{"formula": "wurtzite BP", "case": "+0.5% biaxial strain in the (0001) plane", "xc": "RPBE", "hole effective mass (harmonic mean over directions) [m_0]": 0.361}
{"formula": "CrHgS4Sr2", "sg": "P4/mmm", "xc": "PBEsol", "hole effective mass (harmonic mean over directions) [m_0]": 0.146, "maximum spin magnetic moment on a single atom [Bohr magnetons]": 2.800}
{"formula": "CuFI2V", "sg": "C2/m", "case": "at 6 GPa", "xc": "SevenNet-l3i5 (machine-learned potential)", "volume [A^3/atom]": 21}
{"formula": "wurtzite GaSb", "sg": "P63mc", "case": "-1% uniaxial strain along [0001]", "xc": "PBE", "average transverse strain [%]": 0.206}
{"formula": "pyrochlore In2Mn2O7", "case": "spins alternating (001) planes", "xc": "HSE06", "net magnetic moment μ [Bohr magnetons per atom]": 0.0}
{"formula": "Al5CuMoTa", "sg": "P4/mmm", "case": "-3% biaxial strain in the (001) plane, other dimensions held", "xc": "SevenNet-0 (machine-learned potential)", "strain energy E_s [meV atom⁻¹]": 29.19, "mean in-plane stress σ_∥ (positive = tensile) [GPa]": -11.21}
{"formula": "AlGa2InO6", "sg": "R3", "case": "+3% uniaxial strain along [1-100]", "xc": "PBEsol+D3(BJ)", "theoretical smallest direct gap [eV]": 2.654}
{"formula": "C3Nb4Ta2", "sg": "Cm", "xc": "r2SCAN", "average DOS within approximately ±0.2 eV of the Fermi level [states/eV per atom]": 0.239, "relative energy vs. the C2/m ordering with 50% heteroatomic pairs [meV atom⁻¹]": -0.655}